First-principles data

| Crystal | Symmetry | Case | Method | Remark | Result |
|---|---|---|---|---|---|
| Mg2Pd3Sb | #164 | - | r2SCAN meta-GGA | - | near-Fermi-level density of states (DOS, window half-width ≈ 0.4 eV) 0.347 states/eV per atom |
| CoFe6(101) | #139 | film thickness 8.3 Å | BEEF-vdW | doubtful: it includes the strain energy of another functional's geometry | E_surf 2.5 J m⁻² |
| NbNi2TiZn2 | - | (10-10) surface slab, ~15 Å thick, outermost Ni replaced by Co | r2SCAN meta-GGA | - | magnetization M 0.1 μ_B/atom |
| AgAl | Fd-3m | In substituting for Al, 1 in 16 | AM05 | - | near-Fermi-level density of states (DOS, window half-width ≈ 0.4 eV) 0.354 states/eV per atom |
| Ta5Nb3C2N2 | P3m1 | Sb substituting for Nb (site 1 of 3), 1 in 12 | r2SCAN meta-GGA | - | near-Fermi-level density of states (DOS, window half-width ≈ 0.4 eV) 0.380 states/eV per atom |
| Ni2PTe2 | #194 | platinum atom occupying a nickel lattice site (Pt_Ni), substitution level 1/12 | r²SCAN-L | doubtful: it includes the strain energy of another functional's geometry | ΔE_sub 0.0 eV |
| CrRu5 | P1 | - | SOGGA | - | near-Fermi-level density of states (DOS, window half-width ≈ 0.4 eV) 0.891 states/eV per atom |
| Ti3In | I4/mmm | (100) surface, 8.0 Å film | DFT (PBEsol) | - | E_surf 1.8 J m⁻² |
| CN4Zr5 | #71 | - | PET-OMAD-S (machine-learned potential) | without LO-TO splitting | highest optical phonon frequency at Γ 580 1/cm |
| S3Se5Sn2V2 | - | neutral sulfur monovacancy (v_S) (site 1 of 3) in a sheet, supercell size: 36 atoms | r2SCAN meta-GGA | - | out-of-plane distance between the outermost atoms 3.473 angstrom; mean radial displacement of the defect's first coordination shell (positive outward) 0.580 angstrom; largest displacement of a host atom 0.598 angstrom |
| FePd9Sn2 | P4/mmm | neutral O interstitial, 24-atom cell | HSE12s | - | total magnetization of the cell 9.334 Bohr magnetons; largest single-site spin moment (m_max) 4.056 Bohr magnetons |
| Ag2STe | #36 | neutral interstitial hydrogen (H_i), supercell size: 32 atoms | DFT (PBEsol) | - | near-Fermi-level density of states (DOS, window half-width ≈ 0.4 eV) 0.179 states/eV per atom |